Computed values

r²SCAN+U predicts that RbMnZrF7 in Cmcm has a bulk modulus of 67 GPa. r2SCAN gives Al2Sc6CN in Fm-3m a bulk modulus of 111 GPa. r2SCAN gives IrPSe in P213 a bulk modulus of 187 GPa. r²SCAN+U predicts that Mn5Sr5O13 in P4/m has a bulk modulus of 134 GPa. r2SCAN gives Pd2Gd3 in P21/c a bulk modulus of 72 GPa. r2SCAN gives Ga2SrBaGe2 in P-3m1 a bulk modulus of 48 GPa. r2SCAN gives MgZnMo2N4 in P-3m1 a bulk modulus of 264 GPa. r2SCAN gives Pd2YbSi2 in I4/mmm a bulk modulus of 126 GPa. r2SCAN gives CuRhCa in Imma a bulk modulus of 106 GPa. r2SCAN predicts that Ag3PdY2 in Pmm2 has a bulk modulus of 76 GPa. r2SCAN predicts that CuCaAs2O7 in P21/c has a bulk modulus of 82 GPa. r2SCAN gives AlGa2MnS6 in C2/c a bulk modulus of 80 GPa. r2SCAN predicts that LaPdZnAl2 in Imm2 has a bulk modulus of 87 GPa. r2SCAN gives Mo3V2Nb in P4/mmm a bulk modulus of 232 GPa. r2SCAN predicts that FeCr3W2 in R-3m has a bulk modulus of 275 GPa. r2SCAN predicts that MnSmSi2 in Cmcm has a bulk modulus of 89 GPa. r²SCAN+U predicts that Cr2MgO6 in Amm2 has a bulk modulus of 67 GPa. r2SCAN gives Pt9Sc5Si7 in P-6 a bulk modulus of 177 GPa. r²SCAN+rVV10 predicts that C4H7CuNO5 in P21/c has a bulk modulus of 24 GPa. r2SCAN gives Y3NiAlS7 in P63 a bulk modulus of 68 GPa. r2SCAN gives Pd3IrY2Ge4 in P4mm a bulk modulus of 137 GPa. r²SCAN+rVV10 gives Pb2P2Se6 in P21/c a bulk modulus of 36 GPa. r2SCAN gives Ba2ZnSi2 in C2/m a bulk modulus of 36 GPa. r²SCAN+U gives FeMgBi2O6 in R3 a bulk modulus of 117 GPa.